Computed values

At2Br (C2), sheet, 4 layers by r²SCAN+rVV10 => harmonic average of the effective mass of holes over crystal directions 1.140 m₀
lead cadmium tin telluride Pb₃CdSn₃Te₇ (P1, #1), neutral Te on the Sn site (site 3 of 3), supercell size: 28 atoms, reference: pure elements by PBEsol => defect formation enthalpy ΔHf 1.24 eV
PtNi₂Cu₃ intermetallic (Cm, #8) by PBEsol+DMFT => largest local d moment surviving at long times in the paramagnet 0.337 Bohr magnetons, largest unscreened (instantaneous) d-shell local moment 1.017 Bohr magnetons, effective mass enhancement 1.811
Sc2ZrAl6 (P6/mmm), (10-10) surface, 6.6 Å film by PBEsol => surface energy σ 1.44 J/m^2
C₂Ge₅Si (Pm, #6) by WC (remark: doubtful: it includes the strain energy of another functional's geometry) => formation enthalpy 0.38 eV atom⁻¹
rubidium cadmium bismuth chloride RbCdBiCl₆ (P312, #149) by LDA => formation enthalpy -1.42 eV atom⁻¹
Ca₂CuFeO₃Se (P4/nmm, #129) by r2SCAN => speed of sound (shear waves, polycrystal) 3.297 km/s, Debye temperature ΘD from the average sound velocity 451.7 K
tetragonal zircon BiO₄V, Co substituting for Bi, x_Co = 25% by LAK => total magnetic moment per cell 4 Bohr magnetons, maximum atom-resolved spin moment 3.027 Bohr magnetons